With r2SCAN meta-GGA, we obtain for Al2 C3 Zr5 (01-12) (R-3m) a surface energy of 1.8 J/m². Calculations on the (102) surface of TmCoGa5 (P4/mmm) (no spin) with r2SCAN meta-GGA yield a surface energy of 1.3 J/m².